Simulation summary

ordered Sr3Si0.5Ge0.5O (Pmma) (+1.6% (001) biaxial strain) was studied in PBE, where its volume equals 26.9 Å³/atom.

ordered W0.5Mo0.5Ge0.5Si1.5 (P4mm) was studied in r2SCAN, where its volume equals 13.8 Å³/atom.

Within PBE+D4, Sr2SeSO2 (Cc) is found to have a volume of 21.7 Å³/atom.

ordered Cu3Al0.5Ga0.5 (Pmm2) (at a pressure of 5 GPa) was studied in PBE, where its volume equals 12.2 Å³/atom.

Within PBEsol, YCo2Si2 (I4/mmm) is found to have a volume of 14.2 Å³/atom.

Within PBEsol, LaCuPb (P63/mmc) is found to have a volume of 24.8 Å³/atom.

VWCN (R3m) (-2% [0001] uniaxial strain) was studied in r2SCAN, where its volume equals 9.7 Å³/atom.

Sr2ZrSnO6 (I4/m) was studied in SevenNet-l3i5 (machine-learned potential), where its volume equals 14.1 Å³/atom.